Simulation summary

Calculations on the etch step (*O)SiF3 + HF(g) + NH3(g) → *OH + NH3(g) + SiF4(g) (HF breaking the last Si-O back bond, with NH3 as the proton's relay; once the site has reacted with 1 HF) on amorphous SiO2 with 4.1 F per nm² (at the Si that starts bonded to F at 1.56, F at 1.57, F at 1.57 and O at 1.61 Å, whose 1.61 Å bond breaks, 1.45 nm² cell) with rev-vdW-DF2//r²SCAN+rVV10 (remark: not checked against measurements; a lower adsorbed state, with the proton already passed, may exist; one patch of a glass that a learned potential made; one site of one small amorphous model; the surface is metastable, as it has a lower form) yield a co-adsorption energy of both molecules before reaction (negative if bound) of -1.25 eV.

With r²SCAN+rVV10, we obtain for the etch step (*Si)SiH3 + HF(g) + H2O(g) → *SiH + H2O(g) + SiH3F(g) (HF breaking the last Si-Si back bond, with H2O as the proton's relay) on Si(111), with one H on each top Si atom (1.15 nm² cell) (remark: not checked against measurements) a co-adsorption energy of both molecules before reaction (negative if bound) of -0.70 eV, a reaction energy (from the separated reactants to the separated products) of -0.96 eV, a reaction energy (from the separated reactants to the adsorbed products, before desorption) of -1.34 eV and a desorption energy of both gaseous products of 0.38 eV.